W(110) (clean surface), reaction [C4H10O3P]H* + Mo(NtBu)2(NMe2)2 → [C4H10O3P]Mo(NtBu)2(NMe2)* + HNMe2 (Mo(NtBu)2(NMe2)2 = bis(tert-butylimido)bis(dimethylamido)molybdenum) at a full inhibitor layer of butylphosphonic acid (bound by BuPO3H2 → PC4H10O3* + ½ H2; 5.4 per nm²), less one molecule per cell,, 1.48 nm² cell by rev-vdW-DF2//r²SCAN+rVV10 (remark: not checked against measurements; a product has no bond to the surface, and might desorb; other bonds change too; the reference layer relaxed to a lower form) -> reaction energy (from the separated reactants to the separated products) 0.54 eV
Langmuir–Hinshelwood step cyclo[CCH(O)CHCHCH](a) + O(a) → cyclo[CCCH(O)CHCH](a) + OH(a) over Ru(10-15) by r²SCAN+rVV10//rev-vdW-DF2 (remark: not checked against measurements) -> reaction energy (each species adsorbed separately) 0.23 eV
borosilicate glass with a 4:15 molar ratio of boron to silicon (model composition Si30B8O72), reaction B-O + NH3 → B-NH2 + H-O of one molecule with one B-O bond, lowest found in a search over such bonds by rev-vdW-DF2 on r²SCAN+rVV10 geometries (remark: the same calculation in r2SCAN+rVV10 missed its lab check on reaction energies; the glass is a bond-switching model) -> reaction energy (from the free gas and the empty glass, negative if favourable) -0.65 eV
elementary step CHNC* + * → HCN* + C* on Mo(111) by rev-vdW-DF2 (remark: not checked against measurements) -> reaction energy (each species adsorbed separately) -0.63 eV
amorphous SiO2 with 4.1 OH per nm², reaction O-H* + Si2H6 → O-SiH2(SiH3)* + H2, 1.45 nm² cell by ωB97M-V//r²SCAN+rVV10 (remark: not checked against measurements; one patch of a glass that a learned potential made; the slab has a lower form) -> reaction energy (from the separated reactants to the adsorbed products) -1.08 eV, reaction energy (from the separated reactants to the separated products) -1.03 eV, desorption energy of the gaseous product 0.05 eV
the reaction CH2C* + O* → CHC* + OH* on Ni(111) by optB88-vdW//rev-vdW-DF2 (remark: not checked against measurements) -> reaction energy (each species adsorbed separately) 0.27 eV
Si(CH3)(OC(CH3)(CHC(CH3)(O)))* → SiOC(CH3)(CHC(CH3)(O))* + CH3* on Ir(111) by rev-vdW-DF2 (remark: not checked against measurements) -> reaction energy (each species adsorbed separately) 0.69 eV
biaxially strained H-covered Si(001)-(2×1), ε = −1.5%, reaction Ge (second layer) + Si (top layer) → Ge (top layer) + Si (second layer) (direct exchange between the top two layers; the two bonded atoms swap places directly, with no adatom or vacancy to help), 2.29 nm² cell by HSE06-D3(BJ)//r²SCAN+rVV10 with a ωB97M-V cluster correction (remark: not checked against measurements) -> reaction energy 0.13 eV
clean Si(001)-2×1, reaction C2H2(g) → C2H2* (addition to dangling bonds; one C atom bonds to each site) at the two atoms of one dimer (bare Si and bare Si), 2.36 nm² cell by HSE06-D3(BJ)//r²SCAN+rVV10 (remark: not checked against measurements) -> reaction energy (from the separated reactants to the product) -3.06 eV
TiN(111), with a full layer of O in the places of the next N, and H on one O in three, reaction C5H13O2Si* + H* → C3H8 + C2H6O2Si* at a full inhibitor layer of trimethoxy(propyl)silane (bound by Si(nPr)(OMe)3 + H* → SiC5H13O2* + CH4O; 1.8 per nm²), 1.62 nm² cell by RPBE//r²SCAN+rVV10 (remark: r2SCAN+rVV10 missed its lab check on layers' densities and losses; the gaseous product is hardly bound there) -> reaction energy (to the adsorbed products) 1.62 eV
reaction Ti(N(CH3)2)3(Cp)* + H* → Ti(N(CH3)2)3* + CpH* on Al-terminated Al3Ti(110) by optB88-vdW//rev-vdW-DF2 (remark: this method puts whole depositions too far uphill) -> reaction energy (each species adsorbed separately) -0.71 eV
reaction Hf(MeCp)(NH2)* → Hf(MeCp)(NH)* + H* on Hf/N-terminated HfN(100) by rev-vdW-DF2 (remark: this method puts whole depositions too far uphill; the program warned about an electronic state) -> reaction energy (each species adsorbed separately) -0.21 eV